According to DFT (r2SCAN), AlCuHg2S4 (space group I-4, tetragonal) has a mean electronic permittivity of 8.45.

At the DFT (r2SCAN) level, BaMgF4 (barium magnesium tetrafluoride) (space group Cmcm, orthorhombic) shows a mean electronic permittivity of 2.26.

According to DFT (r2SCAN), Ge6N11Y3 (space group P4bm, tetragonal) has a mean electronic permittivity of 5.35.

At the r2SCAN+rVV10 and r2SCAN level, Hg3S4Zn (space group P-43m, cubic) shows a mean electronic permittivity of 8.70.

At the DFT (r2SCAN) level, AgCuIn2S4 (space group I-42m, tetragonal) shows a mean electronic permittivity of 8.42.

At the DFT (r2SCAN) level, MgMoO6Ti (space group P42nm, tetragonal) shows a mean electronic permittivity of 6.59.

According to r2SCAN+rVV10 and r2SCAN, Ag2GaInSe4 (space group I-4, tetragonal) has a mean electronic permittivity of 8.01.

According to DFT (r2SCAN), AlBa2O5Sc (space group Cm, monoclinic) has a mean electronic permittivity of 3.72.

According to DFT (r2SCAN), Cu2GeO3 (space group Cc, monoclinic) has a mean electronic permittivity of 5.85.

According to DFT (r2SCAN), α-AlF3 (space group R-3c) has a mean electronic permittivity of 1.90, a mean static permittivity of 4.6, a mean polar phonon of 82 meV and a mean phonon of 49 meV. Measurements on it find a static permittivity of 6.

According to DFT (r2SCAN), NH4La(SO4)2 (lanthanum ammonium sulfate) (space group P21/m, monoclinic) has a mean electronic permittivity of 2.70.

According to r2SCAN+rVV10 and r2SCAN, InLaSe2 (space group Amm2, orthorhombic) has a mean electronic permittivity of 15.24.